Calculated properties

beta-zinc oxalate by r²SCAN => static permittivity 14.4
Ga2GeS [I-42d] by r²SCAN => static permittivity 15.3
TiGeTe6 [C2/m] by r²SCAN and r²SCAN+rVV10 => static permittivity 43.6
Sr4V4O11 [Pm, #6] by r²SCAN+U and HSE06 => static permittivity 33.2
Ag2MnTi2S6 [P-31m] by r²SCAN+U and PBEsol+U => static permittivity 50.8
Mn3SiS2F6 [C2] by r²SCAN+U and HSE06 => static permittivity 9.5
half-Heusler ThRhSb by r²SCAN and r²SCAN+rVV10 => static permittivity 25.3
C5H4O4 [Cmcm, #63] by r²SCAN and r²SCAN+rVV10 => static permittivity 3.2
MnTiVSe4 [Cm, #8] by r²SCAN+U and PBEsol+U => static permittivity 33.5
YAgOTe [P4/nmm] by r²SCAN => static permittivity 20.1
KLiMnO2 [C2/m, #12] by r²SCAN+U and HSE06 => static permittivity 9.5
Ca2NiF6 [P42/mnm] by r²SCAN+U and HSE06 => static permittivity 5.9
Ca2BiSbO6 [R-3, #148] by r²SCAN => static permittivity 23.1
LiAlAs2O7 [C2, #5] by r²SCAN => static permittivity 10.3
Cu2Ga2TeSe3 [C2, #5] by r²SCAN => static permittivity 12.6
InAlP2S8 [P222, #16] by r²SCAN and r²SCAN+rVV10 => static permittivity 5.3
BaMn2O(PO4)2 [C2] by r²SCAN+U and HSE06 => static permittivity 8.8
Li2FeBr4 [Cmmm, #65] by r²SCAN+U and HSE06 => static permittivity 10.1
MgZnSi2As4 [I-4, #82] by r²SCAN => static permittivity 11.9
CaV4O8 [Cm, #8] by r²SCAN+U and HSE06 => static permittivity 21.3
RbCu2I3 [Cmcm] by r²SCAN and r²SCAN+rVV10 => static permittivity 8.0
Rb2MnS2 [Ibam] by r²SCAN+rVV10 and HSE06 => static permittivity 6.8
Cs(NH3)NH2 [Pnma] by r²SCAN => static permittivity 7.1
Tl2TiGe3O9 [P63/m, #176] by r²SCAN => static permittivity 28.4